Calculated properties

| Crystal | Space group | Theory | Result |
|---|---|---|---|
| Ag9Zn2In | P4/mmm, no. 123 | DFT (r2SCAN) | bare conduction-electron plasma energy Ep 7.82 eV; smallest eigenvalue of the unscreened plasma frequency tensor 7.37 eV; −ε1/ε2 at 633 nm 2.2; absorptance averaged over the solar spectrum in the opaque limit 14 %; daylight transmittance of a 10 nm film 38 %; width of the energy range where the principal components of Re ε differ in sign 0.00 eV |
| Ta8Mn | I4/mmm | DFT (r2SCAN) | bare conduction-electron plasma energy Ep 5.63 eV; smallest eigenvalue of the unscreened plasma frequency tensor 4.97 eV; lowest plasmon energy 21.41 eV; −ε1/ε2 at 633 nm 0.32; absorptance averaged over the solar spectrum in the opaque limit 34 %; daylight transmittance of a 10 nm film 29 % |
| AgSbSeS | P4/mmm | DFT (r2SCAN) | bare conduction-electron plasma energy Ep 3.34 eV; smallest eigenvalue of the unscreened plasma frequency tensor 2.43 eV; lowest plasmon energy 16.90 eV; −ε1/ε2 at 633 nm 0.35; absorptance averaged over the solar spectrum in the opaque limit 35 %; daylight transmittance of a 10 nm film 24 % |
| WRu2Ir | Cmcm, no. 63 | DFT (r2SCAN) | bare conduction-electron plasma energy Ep 4.87 eV; smallest eigenvalue of the unscreened plasma frequency tensor 4.77 eV; absorptance averaged over the solar spectrum in the opaque limit 37 %; daylight transmittance of a 10 nm film 9 %; width of the energy range where the principal components of Re ε differ in sign 0.00 eV; ⟨ε2^inter⟩ (800–2500 nm) 46 |